Simulation summary

(111) cleavage with C replacing Si atoms at the fracture plane in CoSi₂ (space group No. 225) (fluorite (C1) structure, 2.05 C atoms/nm², i.e. 1 per 4 primitive cells of the cleavage plane, no net charge in the cell, fracture between atomic planes separated by 1.53 Å, both surfaces terminated by Si) was studied in r²SCAN (remark: r2SCAN probably overstates the clean faces' magnetism), where its rigid separation energy (at a rigid opening of 0.25 Å) equals 0.418 J/m², its rigid separation energy (at a rigid opening of 0.45 Å) equals 1.014 J/m², its rigid separation energy (at a rigid opening of 0.65 Å) equals 1.617 J/m², its rigid separation energy (at a rigid opening of 0.9 Å) equals 2.238 J/m², its rigid separation energy (at a rigid opening of 1.4 Å) equals 2.987 J/m² and its rigid separation energy (at a rigid opening of 2.2 Å) equals 3.386 J/m².